{"compound": "2nd TS of Ga-N scission in GaN wet etching (etchant H3PO4, water solvent, cluster model GaF2(H2O)-NHGa(OH)2(H2O))", "system": "3 further explicit waters, etchant at 1 mol/L, a path on which the metal first binds the new group; at this point: Ga-N breaks and 2 H transfers", "method": "ωB97M-V/SMD//B3LYP-D4", "Ga(central)–N(leaving) Wiberg index": 0.11, "IAO atomic charge at the Ga centre [e]": 1.38, "leaving-nitrogen IAO charge [e]": -0.99}
{"compound": "intermediate formed during F⁻-induced Ga–N scission of the GaN model cluster GaCl2(H2O)-NHGa(OH)2(H2O) in water", "system": "3 further explicit waters, etchant at 1 mol/L, a path on which the metal first binds the new group; at this point: with the bond whole and a new group other than water on the metal", "method": "ωB97M-V/SMD//B3LYP-D4", "Ga(central)–N(leaving) Wiberg index": 0.57, "IAO atomic charge at the Ga centre [e]": 1.09, "leaving-nitrogen IAO charge [e]": -0.96, "Wiberg bond index of the newly formed Ga–F bond": 0.53}